Calculated properties

amorphous Hf51Si40Zr9 oxide
functional: r²SCAN
remark: a learned potential made the glass
static relative permittivity ε_r: 11.9

amorphous Hf56La27Si17 oxynitride with 34% N
functional: r²SCAN
remark: a learned potential made the glass
static relative permittivity ε_r: 21.2

melt-quenched amorphous GeTeSe (atomic ratio Ge:Te:Se = 32:8:60)
functional: r²SCAN
remark: a learned potential made the glass
static relative permittivity ε_r: 9.41

melt-quenched amorphous InGeTeSe (atomic ratio In:Ge:Te:Se = 7:27:30:36)
functional: r²SCAN
remark: a learned potential made the glass
static relative permittivity ε_r: 18.6

melt-quenched amorphous Sn–Zn–In–O (20.4 at.% Sn, 16.9 at.% Zn, 2 at.% In and 60.7 at.% O)
functional: r²SCAN
remark: a learned potential made the glass
static relative permittivity ε_r: 14.4

melt-quenched amorphous Y–Si–O–N (19.3 at.% Y, 18.5 at.% Si, 54.7 at.% O and 7.5 at.% N)
functional: r²SCAN
remark: a learned potential made the glass
static relative permittivity ε_r: 11.5

melt-quenched amorphous Al–Hf–Lu–O (15.8 at.% Al, 11.3 at.% Hf, 10.6 at.% Lu and 62.3 at.% O)
functional: r²SCAN
remark: a learned potential made the glass
static relative permittivity ε_r: 13.2

melt-quenched amorphous Zr–Hf–O–N (21.4 at.% Zr, 14.3 at.% Hf, 50.2 at.% O and 14.1 at.% N)
functional: r²SCAN
remark: a learned potential made the glass
static relative permittivity ε_r: 25.2

melt-quenched amorphous Al–Ti–Sr–O (25.8 at.% Al, 7.6 at.% Ti, 6.4 at.% Sr and 60.2 at.% O)
functional: r²SCAN
remark: a learned potential made the glass
static relative permittivity ε_r: 11.2

melt-quenched amorphous SiSeS (atomic ratio Si:Se:S = 14:42:44)
functional: r²SCAN
remark: a learned potential made the glass
static relative permittivity ε_r: 5.83

melt-quenched amorphous In–Sn–Zn–Al–O (15.6 at.% In, 10.4 at.% Sn, 10.4 at.% Zn, 3.6 at.% Al and 60 at.% O)
functional: r²SCAN
remark: a learned potential made the glass
static relative permittivity ε_r: 15.3

melt-quenched amorphous Zn–Ge–O (35.1 at.% Zn, 9.9 at.% Ge and 55 at.% O)
functional: r²SCAN
remark: a learned potential made the glass
static relative permittivity ε_r: 11.7

amorphous Zr81Ti11La8 oxide
functional: r²SCAN
remark: a learned potential made the glass
static relative permittivity ε_r: 24.3

melt-quenched amorphous Nb–Ta–Si–O (15.6 at.% Nb, 10.7 at.% Ta, 2.6 at.% Si and 71.1 at.% O)
functional: r²SCAN
remark: a learned potential made the glass
static relative permittivity ε_r: 19.0

melt-quenched amorphous In–Mg–W–O (28.2 at.% In, 10.6 at.% Mg, 2 at.% W and 59.1 at.% O)
functional: r²SCAN
remark: a learned potential made the glass
static relative permittivity ε_r: 16.7

melt-quenched amorphous GeSbSe (atomic ratio Ge:Sb:Se = 9:10:81)
functional: r²SCAN
remark: a learned potential made the glass
static relative permittivity ε_r: 11.3

melt-quenched amorphous Ti–Zr–Te–O (11.7 at.% Ti, 2 at.% Zr, 19.7 at.% Te and 66.7 at.% O)
functional: r²SCAN
remark: a learned potential made the glass
static relative permittivity ε_r: 22.2

amorphous Zr47Al31Hf11Y11 oxynitride with 45% N
functional: r²SCAN
remark: a learned potential made the glass
static relative permittivity ε_r: 20.9

melt-quenched amorphous GeTeSe (atomic ratio Ge:Te:Se = 30:55:15)
functional: r²SCAN
remark: a learned potential made the glass
static relative permittivity ε_r: 19.4

melt-quenched amorphous Zr–Hf–O–N (25.9 at.% Zr, 8.6 at.% Hf, 58.3 at.% O and 7.2 at.% N)
functional: r²SCAN
remark: a learned potential made the glass
static relative permittivity ε_r: 25.8

melt-quenched amorphous SiAsSbS (atomic ratio Si:As:Sb:S = 19:15:12:54)
functional: r²SCAN
remark: a learned potential made the glass
static relative permittivity ε_r: 8.18

melt-quenched amorphous Si–Al–O–N (32 at.% Si, 9.6 at.% Al, 18.7 at.% O and 39.7 at.% N)
functional: r²SCAN
remark: a learned potential made the glass
static relative permittivity ε_r: 8.24

melt-quenched amorphous Hf–Ti–O (24 at.% Hf, 9.3 at.% Ti and 66.7 at.% O)
functional: r²SCAN
remark: a learned potential made the glass
static relative permittivity ε_r: 21.2

melt-quenched amorphous Zn–Sn–In–Ga–O (13.4 at.% Zn, 10.5 at.% Sn, 8.5 at.% In, 8.1 at.% Ga and 59.4 at.% O)
functional: r²SCAN
remark: a learned potential made the glass
static relative permittivity ε_r: 13.5

melt-quenched amorphous Ga–Si–O (30.3 at.% Ga, 8.1 at.% Si and 61.6 at.% O)
functional: r²SCAN
remark: a learned potential made the glass
static relative permittivity ε_r: 9.28

melt-quenched amorphous Si–P–Zn–O (20.9 at.% Si, 7.8 at.% P, 5.1 at.% Zn and 66.3 at.% O)
functional: r²SCAN
remark: a learned potential made the glass
static relative permittivity ε_r: 4.58

melt-quenched amorphous Ga–Sn–In–O (17.3 at.% Ga, 11.7 at.% Sn, 8.7 at.% In and 62.3 at.% O)
functional: r²SCAN
remark: a learned potential made the glass
static relative permittivity ε_r: 12.3

melt-quenched amorphous Zr–Ti–O (20 at.% Zr, 13.3 at.% Ti and 66.7 at.% O)
functional: r²SCAN
remark: a learned potential made the glass
static relative permittivity ε_r: 24.8

amorphous Zr47Hf27Pb26 oxide
functional: r²SCAN
remark: a learned potential made the glass
static relative permittivity ε_r: 22.2

melt-quenched amorphous Si–Al–Zr–O (23.7 at.% Si, 5.8 at.% Al, 4.8 at.% Zr and 65.7 at.% O)
functional: r²SCAN
remark: a learned potential made the glass
static relative permittivity ε_r: 5.56

melt-quenched amorphous SnGeTeSe (atomic ratio Sn:Ge:Te:Se = 11:24:27:38)
functional: r²SCAN
remark: a learned potential made the glass
static relative permittivity ε_r: 22.9

melt-quenched amorphous La–Ge–Nb–Ti–O (15.7 at.% La, 8 at.% Ge, 7 at.% Nb, 4.2 at.% Ti and 65.2 at.% O)
functional: r²SCAN
remark: a learned potential made the glass
static relative permittivity ε_r: 21.5